Compound  System  Functional  Remark  log10 of the thermal desorption rate constant k_des in s⁻¹ at 200 °C  log10 of the thermal desorption rate constant k_des in s⁻¹ at 300 °C  log10 of the thermal desorption rate constant k_des in s⁻¹ at 400 °C
adsorbed MoBr4 on the Mo–Si-terminated t-MoSi2(110) surface (t = tetragonal)  -  detailed balance with unit sticking on rev-vdW-DF2  this method missed its lab check on binding energies  -38.5  -28.6  -21.7
MoOI3/Mo(321)  -  detailed balance with unit sticking on rev-vdW-DF2  this method missed its lab check on binding energies; a pose with a barely broken bond is lower; some starts fell apart, so it may be short-lived  -59.8  -46.0  -36.4
Ru(tmm)(CO)3 adsorbed on Ru(10-15)  tmm: trimethylenemethane  detailed balance with unit sticking on r²SCAN+rVV10//rev-vdW-DF2  the same calculation in rev-vdW-DF2 missed its lab check on binding energies  -39.3  -29.2  -22.1